{"formula": "LuScAs2", "sg": "P-4m2", "xc": "r2SCAN", "E_form [eV atom⁻¹]": -1.12}
{"formula": "NbIrSn", "sg": "F-43m", "xc": "PBE", "mass density [g/cm³]": 11.07, "energy relative to competing phases [meV/atom]": -151, "energy of cohesion [eV atom⁻¹]": 6.36}
{"formula": "DyRhBi", "sg": "Pnma", "xc": "r2SCAN", "mean atomic volume [Å³ per atom]": 22.3}
{"formula": "CsCuO", "sg": "I4/mmm", "xc": "GLLB-SC", "computed offset of the lowest direct bandgap above the fundamental bandgap with the GLLB-SC functional [eV]": 0.00}